{"compound": "Cd2Cs4Se3S", "space_group": "Cm, no. 8", "method": "r2SCAN meta-GGA", "maximum zone-centre vibrational frequency of the computational cell [cm-1]": 245.0, "ΔE_mix vs. Ibam Cs2CdS2 and Ibam Cs2CdSe2 [meV per atom]": 1.555}
{"compound": "ZnCd3Hg2Se4Te2", "space_group": "Cm", "method": "r2SCAN meta-GGA", "maximum zone-centre vibrational frequency of the computational cell [cm-1]": 182.6, "ΔE_mix vs. P3m1 Cd2HgSe2Te and P3m1 Zn2HgSe2Te [meV per atom]": 7.273}
{"compound": "ordered Mg0.5Hg0.5S", "space_group": "Pmn21, no. 31", "method": "r2SCAN meta-GGA", "maximum zone-centre vibrational frequency of the computational cell [cm-1]": 350.2}
{"compound": "ZnHg2MgO4", "space_group": "Cm, no. 8", "method": "GGA-PBEsol", "maximum zone-centre vibrational frequency of the computational cell [cm-1]": 540.9}
{"compound": "LiNaK2Se2", "space_group": "P-4m2, no. 115", "method": "r2SCAN meta-GGA", "maximum zone-centre vibrational frequency of the computational cell [cm-1]": 297.8}
{"compound": "NaAgZnSnS4", "space_group": "I-4", "method": "HSE06 hybrid DFT", "maximum zone-centre vibrational frequency of the computational cell [cm-1]": 348.4, "ΔE_mix vs. I-42m Ag2ZnSnS4 and I-42m Na2ZnSnS4 [meV per atom]": -1.907}
{"compound": "ordered CdS0.2Te0.8", "space_group": "Imm2, no. 44", "method": "GGA-PBEsol", "maximum zone-centre vibrational frequency of the computational cell [cm-1]": 260.4}
{"compound": "Be4Se3O", "space_group": "P-43m, no. 215", "method": "SevenNet-0 (machine-learned potential)", "maximum zone-centre vibrational frequency of the computational cell [cm-1]": 597.5, "ΔE_mix vs. F-43m BeSe and F-43m BeO [meV per atom]": 270.0}
{"compound": "GaAlS2F2", "space_group": "Pm, no. 6", "method": "PET-MAD-S 1.6+D3(BJ) (machine-learned potential)", "maximum zone-centre vibrational frequency of the computational cell [cm-1]": 821.3, "ΔE_mix vs. P3m1 GaSF and P3m1 AlSF [meV per atom]": -1.477}
{"compound": "Sn2SiGeSe8", "space_group": "P-1, no. 2", "method": "r²SCAN+D3(BJ)", "maximum zone-centre vibrational frequency of the computational cell [cm-1]": 348.0, "ΔE_mix vs. C2/m SnGeSe4 and C2/m SnSiSe4 [meV per atom]": -0.072}
{"compound": "CoNiGa2Ge2", "space_group": "P-4m2", "method": "PET-OMat-S (machine-learned potential)", "maximum zone-centre vibrational frequency of the computational cell [cm-1]": 262.8, "ΔE_mix vs. P4/nmm CoGaGe and P4/nmm NiGaGe [meV per atom]": 12.93}
{"compound": "SnInSrH", "space_group": "P3m1, no. 156", "method": "GGA-PBEsol", "maximum zone-centre vibrational frequency of the computational cell [cm-1]": 1101}
{"compound": "Zn3HgS3Se", "space_group": "Amm2", "method": "HSE06 hybrid DFT", "maximum zone-centre vibrational frequency of the computational cell [cm-1]": 320.3}
{"compound": "ordered HgCl1.5I0.5", "space_group": "Pmm2, no. 25", "method": "r²SCAN+D3(BJ)", "maximum zone-centre vibrational frequency of the computational cell [cm-1]": 275.6}
{"compound": "Ag6N2O6SeS", "space_group": "R3", "method": "r2SCAN meta-GGA", "maximum zone-centre vibrational frequency of the computational cell [cm-1]": 995.6, "ΔE_mix vs. R3c Ag3NO3Se and R3c Ag3NO3S [meV per atom]": 1.986}
{"compound": "AgCuSr2F8", "space_group": "Fmmm, no. 69", "method": "HSE06 hybrid DFT", "maximum zone-centre vibrational frequency of the computational cell [cm-1]": 474.9, "maximum local spin moment [μ_B]": 0.825, "ΔE_mix vs. I4/mcm SrAgF4 and I4/mcm SrCuF4 [meV per atom]": -55.34}